Simulation summary

rev-vdW-DF2//r2SCAN+rVV10 gives the reaction H2S(g) → S(surface) + H2(g) on initially clean ZrN(100) after adsorption of 19.1 S atoms per nm² (in-plane supercell area: 0.84 nm2) (remark: not checked against measurements; a rebuilt layer, which a real surface needn't reach; the slab may be too thin) an average reaction energy from zero to this coverage of -0.49 eV.

RPBE//r2SCAN+rVV10 gives the reaction HCl(g) → Cl(surface) + 1/2 H2(g) on Cl/Si(111), coverage 11.7 Cl nm⁻², adsorbed on the clean 2×2 adatom/rest-atom reconstruction (in-plane supercell area: 1.53 nm2) (remark: r2SCAN+rVV10 missed its lab check on metals; a rebuilt layer, which a real surface needn't reach) an average reaction energy from zero to this coverage of -0.95 eV.

HSE06//r2SCAN+rVV10 gives the reaction O(g) → O(surface) on 4H-SiC(11-20), clean before adsorbing 22.4 O nm⁻² (in-plane supercell area: 1.07 nm2) (remark: r2SCAN+rVV10 missed its lab check on metals; a lower structure may exist; a rebuilt layer, which a real surface needn't reach) an average reaction energy from zero to this coverage of -6.18 eV.

r2SCAN+rVV10 gives the reaction N(surface) + 3 HCl(g) → 3 Cl(surface) + NH3(g) on originally bare cubic-phase TaN(100) in which 5.2 N per nm² were replaced by 3 Cl apiece (in-plane supercell area: 0.77 nm2) (remark: not checked against measurements; a rebuilt layer, which a real surface needn't reach; r2SCAN+rVV10's magnetism here may be an artefact; the slab may be too thin; the starting surface has a lower form) an average reaction energy from zero to this coverage of -3.34 eV and a mean energy of reaction for raising the coverage from 2.6 per nm² to this value of -1.98 eV.

RPBE//r2SCAN+rVV10 gives the reaction H2O(g) → O(surface) + H2(g) on O/Ta(110) with 19.6 O atoms nm⁻² adsorbed on the originally clean surface (in-plane supercell area: 0.92 nm2) (remark: r2SCAN+rVV10 missed its lab check; a rebuilt layer, which a real surface needn't reach) an average reaction energy from zero to this coverage of -1.64 eV.

r2SCAN+rVV10 predicts that the reaction H(g) → H(surface) on initially clean GaAs(110) after adsorption of 8.9 H atoms per nm² (in-plane supercell area: 1.35 nm2) (remark: this method missed its lab check on metals) has an average reaction energy from zero to this coverage of -2.52 eV.

rev-vdW-DF2//r2SCAN+rVV10 predicts that the reaction HF(g) → F(surface) + 1/2 H2(g) on F/Au(111) with 20.6 F atoms nm⁻² adsorbed on the originally clean surface (in-plane supercell area: 0.87 nm2) (remark: r2SCAN+rVV10 missed its lab check; a rebuilt layer, which a real surface needn't reach) has an average reaction energy from zero to this coverage of 1.18 eV.

RPBE//r2SCAN+rVV10 predicts that the reaction OH(surface) + 1/2 F2(g) → F(surface) + 1/2 O2(g) + 1/2 H2(g) on rearranged form of hydroxylated tetragonal SrTiO3(001), SrO-ended, with OH that bridge two Sr and lattice OH, after replacing 5.0 OH per nm² by F (1.21 nm² cell) (remark: not checked against measurements) has an average reaction energy from zero to this coverage of -1.10 eV.

rev-vdW-DF2//r2SCAN+rVV10 gives the reaction N(surface) + 3 HF(g) → 3 F(surface) + NH3(g) on GaN(0001) with a 3/4 ratio of F to top-layer Ga, after replacement of 3.8 N per nm² with 3 F per N (in-plane supercell area: 1.05 nm2) (remark: not checked against measurements; a rebuilt layer, which a real surface needn't reach; the polar slab has an unscreened field) an average reaction energy from zero to this coverage of -2.22 eV and a mean energy of reaction for raising the coverage from 2.9 per nm² to this value of -1.69 eV.

HSE06//r2SCAN+rVV10 predicts that the reaction HBr(g) → HBr(surface, split or whole) on HBr/GeO2(110) (rutile, 2.8 molecules nm⁻² adsorbed on the clean surface) (in-plane supercell area: 1.07 nm2) (remark: not checked against measurements; sensitive to the slab's thickness) has an average reaction energy from zero to this coverage of -1.51 eV and a mean energy of reaction for raising the coverage from 1.9 per nm² to this value of -1.41 eV.

rev-vdW-DF2//r2SCAN+rVV10 predicts that the reaction H2S(g) → S(surface) + H2(g) on initially clean TiN(100) after adsorption of 11.2 S atoms per nm² (in-plane supercell area: 0.71 nm2) (remark: not checked against measurements; a rebuilt layer, which a real surface needn't reach) has an average reaction energy from zero to this coverage of -0.30 eV.